Simulation summary

calcium- and zirconium-codoped wurtzite AlN, with 8.33% and 8.33% of cation sites occupied, respectively, (0001) film at 0% biaxial strain, one quasi-random Al40Ca4Zr4N48 cell, uniform polarization reversal through the layered hexagonal structure
functional: r2SCAN
remark: not checked against measurements
switching barrier: 367.8 meV per formula unit
energy of the reversed state relative to the start, with the dopants left in place: 15.1 meV per formula unit
spontaneous polarization (half the charge switched along c): 122.0 μC/cm²

MoO2Br2* + Zn* → MoO2Br* + ZnBr* on Mo(110) (14.3 Zn/nm² precoverage), 1.12 nm² cell
functional: harmonic transition-state theory on optB88-vdW//rev-vdW-DF2
remark: the same calculation in rev-vdW-DF2 missed its lab check on clean surfaces' barriers; may be too fast, as any rise to the separated fragments isn't counted
log10 of the forward rate constant in s⁻¹ (200 °C, per site at unit coverages): 13.0
log10 of the forward rate constant in s⁻¹ (300 °C, per site at unit coverages): 13.1
log10 of the forward rate constant in s⁻¹ (400 °C, per site at unit coverages): 13.1

amorphous Si4O5N2, reaction Si-N + HCl → Si-Cl + H-N of one molecule with one Si-N bond, at one 1.73 Å bond picked as typical, with the attacked Si bonded to 2 O and 2 N, and the leaving N to 3 Si at angles of 123° and 125° to the bond
functional: transition-state theory on r2SCAN+rVV10
remark: not checked against measurements; a learned potential made the glass; may be several orders of magnitude too high; rough, as the saddle's unstable mode wasn't resolved; the attacked bond doesn't fully break; a higher saddle may lie on the way; no tunnelling or back reaction
log10 of the rate constant in s⁻¹ (once the molecule is beside the bond, 25 °C): 0.9
log10 of the rate per bond in s⁻¹ (in equilibrium with the gas at 1 bar, 25 °C): -14.2

Co adatom at a close-packed Au(100) step
functional: transition-state theory on RPBE with r2SCAN+rVV10's prefactor
remark: the same calculation in r2SCAN+rVV10 missed its lab check on barriers
rate per path of hopping on the terrace (25 °C): 0.034 s⁻¹
rate per path of hopping on the terrace (100 °C): 24 s⁻¹
rate per path of hopping on the terrace (250 °C): 41000 s⁻¹
rate per path of hopping on the terrace (400 °C): 2.5e+06 s⁻¹

bare anatase TiO2(101), ordered monolayer of the thiol C7H8S (R-SH → RS* + H*, R = benzyl, H* on a surface anion), 3.45 molecules per nm², 2 per cell
functional: rev-vdW-DF2
remark: this kind of calculation missed its lab check; protons moved, so the layer isn't quite the equation's product
monolayer thickness (from the uncoated surface's top atom to the molecules', not counting H): 5.7 Å

monoclinic zirconium(IV) oxide, (Sc_Zr + F_O) complex, charge +1, spin 1/2, on the O site with 3 Zr at a mean 2.09 Å, about C1 symmetry, nucleus: Sc with 6 O at 2.08 to 2.22 Å and 1 F at 2.19 Å, part of the defect, 2.16 Å from the atom with the most spin
functional: PBEsol on HSE06 geometries
remark: not checked against measurements
quadrupole coupling eQVzz/h of ⁴⁵Sc: -16.7 MHz

SiH2Cl2* → SiHCl2* + H* step on a CoSi(100) slab with Co/Si termination and 3.2 Me-amd per nm² already adsorbed, 1.56 nm² cell, Me-amd: N,N'-dimethylacetamidinate
functional: RPBE//rev-vdW-DF2
remark: the layer rearranges into a lower form than its reference; the layer has a lower arrangement that the search missed; only an estimate, as no saddle converged
reverse activation barrier from the separately adsorbed products: 0.49 eV

inward diffusion of O at the TiN(100) surface, the most weakly bound atom of an adsorbed layer of 5.6 O atoms/nm² (4 per cell), with the others left on the surface, from its most stable site on the surface to that up to 2.15 Å deep
functional: rev-vdW-DF2 + harmonic transition-state theory
remark: not checked against measurements; metastable, as a structure with a displaced host atom lies lower; a lower route may have been missed
log10 of the rate constant in s⁻¹ (200 °C): -16.4
log10 of the rate constant in s⁻¹ (300 °C): -11.4
log10 of the rate constant in s⁻¹ (400 °C): -7.9

amorphous SiO2 with 4.1 OH per nm², reaction O-H* + SiH3(NiPr2) → O-SiH2(NiPr2)* + H2 (first ligand exchange), 1.45 nm² cell
functional: HSE06-D3(BJ)//r2SCAN+rVV10 with a CCSD(T) cluster correction
remark: r2SCAN+rVV10 missed its lab check on barriers; includes a rearrangement after desorption; one patch of a glass that a learned potential made
overall barrier (largest rise from any state to a later one, desorption included): 1.81 eV

bare W(110), band of the symmetric W-O stretch of O bonded to Mo and three W (one mode per cell) at the reacting site after the step MoO2Cl* → MoO2* + Cl* (earlier: MoO2Cl2 dissociates at its bond to Cl), 1.1 nm² cell
functional: r2SCAN+rVV10
remark: such values missed their lab check in r2SCAN+rVV10; other bonds also changed, which the equation doesn't show; the product may have lower forms
harmonic wavenumber: 476 cm-1

amorphous In-Zn oxide (In:Zn = 1:5), O atom (bonded to 1 In and 3 Zn; 3.91 Å from the defect) at interstitial H (charge -1; as H on metal; nearest metals Zn at 1.7 Å, Zn at 1.7 Å, Zn at 2.1 Å, Zn at 2.6 Å and In at 3.1 Å)
functional: r2SCAN
remark: not checked against measurements; a learned potential made the glass; usually not the lowest form at this charge; without the cell's charged background, about 0.2 eV higher per unit of positive charge; with the core hole its sign may differ
initial-state O 1s binding-energy shift (relative to its element's mean in the defect-free film): -0.58 eV
initial-state O 1s binding-energy shift (relative to the same atom without the defect): -0.19 eV

freestanding (101)-oriented tetragonal Hf0.5Zr0.5O2 (P42/nmc) thin film with a thickness of 6 cation layers, indexed on a 3.6 × 3.6 × 5.2 Å cell, Hf and Zr in alternate planes, with 2 H2O taken up on each face, doped with 2 La for Hf and 1 O vacancy per 45 Å² cell, dopants in the middle layers
functional: PBEsol on r2SCAN+rVV10 geometries
remark: not checked against measurements; the doped film is only metastable; sensitive to the arrangement of H; its sign can depend on which middle layer the dopants took
change on doping in the vacuum-level step (face with the higher vacuum level before doping minus face with the lower vacuum level before doping): -0.03 eV